Simulation summary

DFT-r2SCAN run on hexagonal MgCN₂ (magnesium cyanamide) (space group P6₃/mmc), -2.4% uniaxial strain along [1-100] finished: average volume per atom = 10.6 A^3/atom